DFT results

When CuAu-ordered copper indium sulfide (P$\bar{4}$m2) is calculated with r2SCAN, the mean linear thermal expansion coefficient at 300 K within the full quasi-harmonic approximation (r2SCAN) is 9.4 10⁻⁶/K and the r²SCAN fraction of the positive part of CTE(300 K) compensated by modes with γ$_{i}$ < 0 is 10 %. When Ir3Ge7 (Im-3m) is calculated with r2SCAN, the mean linear thermal expansion coefficient at 300 K within the full quasi-harmonic approximation (r2SCAN) is 9.9 10⁻⁶/K and the r²SCAN fraction of the positive part of CTE(300 K) compensated by modes with γ$_{i}$ < 0 is 0.00 %. When ErMn2Si2 (I4/mmm) is calculated with r2SCAN, the mean linear thermal expansion coefficient at 300 K within the full quasi-harmonic approximation (r2SCAN) is 9.6 10⁻⁶/K and the r²SCAN fraction of the positive part of CTE(300 K) compensated by modes with γ$_{i}$ < 0 is 0.00 %. When AuCu3-type LaPd$_{3}$ is calculated with r2SCAN, the mean linear thermal expansion coefficient at 300 K within the full quasi-harmonic approximation (r2SCAN) is 16.2 10⁻⁶/K and the r²SCAN fraction of the positive part of CTE(300 K) compensated by modes with γ$_{i}$ < 0 is 0.00 %. We ran r2SCAN+rVV10 on stannite Cu$_{2}$ZnSiTe$_{4}$ (I$\bar{4}$2m) and found that its mean linear thermal expansion coefficient at 300 K within the full quasi-harmonic approximation (r2SCAN) is 9.8 10⁻⁶/K, its r²SCAN fraction of the positive part of CTE(300 K) compensated by modes with γ$_{i}$ < 0 is 8 % and its isentropic pressure derivative of temperature (∂T/∂p)_S at 300 K (vdW-corrected r2SCAN) is 5.6 K/GPa. We ran r2SCAN on CaCu$_{2}$Si (P2$_{1}$/c) and found that its mean linear thermal expansion coefficient at 300 K within the full quasi-harmonic approximation (r2SCAN) is 16.4 10⁻⁶/K and its r²SCAN fraction of the positive part of CTE(300 K) compensated by modes with γ$_{i}$ < 0 is 0.00 %. When CrGeO$_{4}$ (I4$_{1}$md) is calculated with r2SCAN, the mean linear thermal expansion coefficient at 300 K within the full quasi-harmonic approximation (r2SCAN) is 5.8 10⁻⁶/K and the r²SCAN fraction of the positive part of CTE(300 K) compensated by modes with γ$_{i}$ < 0 is 0.00 %. When TaRuSb (F$\bar{4}$3m) is calculated with r2SCAN, the mean linear thermal expansion coefficient at 300 K within the full quasi-harmonic approximation (r2SCAN) is 5.9 10⁻⁶/K and the r²SCAN fraction of the positive part of CTE(300 K) compensated by modes with γ$_{i}$ < 0 is 0.00 %. When La$_{2}$Ga$_{2}$Si$_{3}$ (C2/m) is calculated with r2SCAN, the mean linear thermal expansion coefficient at 300 K within the full quasi-harmonic approximation (r2SCAN) is 12.2 10⁻⁶/K and the r²SCAN fraction of the positive part of CTE(300 K) compensated by modes with γ$_{i}$ < 0 is 0.00 %. Experiment gives HfN (Fm-3m) a linear thermal expansion coefficient of 6.9 10⁻⁶/K (293 to 1373 K, porosity 3.1%). When B1 hafnium nitride is calculated with r2SCAN, the mean linear thermal expansion coefficient at 300 K within the full quasi-harmonic approximation (r2SCAN) is 7.1 10⁻⁶/K and the r²SCAN fraction of the positive part of CTE(300 K) compensated by modes with γ$_{i}$ < 0 is 0.00 %. We ran r2SCAN+rVV10 on Sc4Sb3Te (Cmmm) and found that its mean linear thermal expansion coefficient at 300 K within the full quasi-harmonic approximation (r2SCAN) is 12.1 10⁻⁶/K and its proportion of the positive part of the thermal expansion coefficient α at 300 K cancelled by phonons with Grüneisen parameter γ < 0, from r2SCAN with van der Waals corrections is 1 %. We ran r2SCAN+rVV10 on AlSiTe$_{3}$ (P$\bar{3}$1m) and found that its mean linear thermal expansion coefficient at 300 K within the full quasi-harmonic approximation (r2SCAN) is 11.9 10⁻⁶/K and its r²SCAN fraction of the positive part of CTE(300 K) compensated by modes with γ$_{i}$ < 0 is 0.00 %. We ran r2SCAN on SrTm2O4 (Pnma) and found that its mean linear thermal expansion coefficient at 300 K within the full quasi-harmonic approximation (r2SCAN) is 9.5 10⁻⁶/K and its r²SCAN fraction of the positive part of CTE(300 K) compensated by modes with γ$_{i}$ < 0 is 0.00 %. We ran r2SCAN on Sc$_{3}$Ni$_{4}$Ge$_{2}$Si$_{2}$ (Immm) and found that its mean linear thermal expansion coefficient at 300 K within the full quasi-harmonic approximation (r2SCAN) is 11.4 10⁻⁶/K, its r²SCAN fraction of the positive part of CTE(300 K) compensated by modes with γ$_{i}$ < 0 is 0.00 % and its r2SCAN mismatch in average coefficient of linear thermal expansion at 300 K against a target of 21 × 10⁻⁶/K is 10.2 10⁻⁶/K. When In7Te10 (R32) is calculated with r2SCAN+rVV10, the mean linear thermal expansion coefficient at 300 K within the full quasi-harmonic approximation (r2SCAN) is 9.0 10⁻⁶/K and the r²SCAN fraction of the positive part of CTE(300 K) compensated by modes with γ$_{i}$ < 0 is 5 %. When CuInSnSe$_{4}$ (I$\bar{4}$) is calculated with r2SCAN, the mean linear thermal expansion coefficient at 300 K within the full quasi-harmonic approximation (r2SCAN) is 11.0 10⁻⁶/K and the r²SCAN fraction of the positive part of CTE(300 K) compensated by modes with γ$_{i}$ < 0 is 2 %.